DFT results

Crystal, System, Method, Remark, Result
α-quartz SiO2(0001) with 9.7 geminal silanols per nm², "reaction O-H* + WF6 → O-WF5* + HF (first ligand exchange), 1.44 nm² cell", HSE06-D3(BJ)//r²SCAN+rVV10 with a ωB97M-V cluster correction, r2SCAN+rVV10 missed its lab check on barriers; a lower path may exist, "reaction barrier with respect to the adsorbed initial state 0.88 eV; barrier height measured from the separated reactants 0.56 eV; reverse reaction barrier, measured from an intermediate 0.29 eV; overall barrier height including desorption, max(Ej − Ei) over all states i and later states j 0.88 eV"
"H-saturated Si(100)-2×1 (two H per dimer, one on each Si)", "reaction Si-H* + W(NtBu)2(NMe2)2 → Si-NMe2* + WH(NtBu)2(NMe2) (ligand's swap with surface hydrogen), 1.18 nm² cell", RPBE//r²SCAN+rVV10, not checked against measurements, "reaction barrier with respect to the adsorbed initial state 1.42 eV; barrier height measured from the separated reactants 2.06 eV; reverse energy barrier from the product state before desorption 0.30 eV; overall barrier height including desorption, max(Ej − Ei) over all states i and later states j 2.06 eV"
β-Si3N4 (0001) slab with 6.0 surface NH2 and 6.0 surface NH per square nanometer, "etch step (*N)2(*NH)SiF + HF(g) → (*N)2SiF2···*NH2 (HF adding across the Si-N back bond (to *NH)), 1.50 nm² cell", ωB97M-V//r²SCAN+rVV10, r2SCAN+rVV10 missed its lab check on barriers, energy barrier from the adsorbed state 1.36 eV; ETS − E_separated reactants 0.69 eV; energy barrier for the back reaction 0.44 eV
slab of Ge(111) whose top-layer atoms are each capped with one H, "etch step (*Ge)SiH2F + HCl(g) → *GeH + SiH2ClF(g) (HCl breaking the last Si-Ge back bond), 1.25 nm² cell", HSE06-D3(BJ)//r²SCAN+rVV10 with a ωB97M-V cluster correction, r2SCAN+rVV10 missed its lab check on barriers, "activation energy Ea with respect to the adsorbed reactant state 1.41 eV; energy of the transition state with respect to the infinitely separated reactants 1.18 eV; backward activation energy Ea,b (adsorbed products as reference) 2.07 eV; maximum energy increase from any state to any later state along the reaction path, counting desorption 1.41 eV"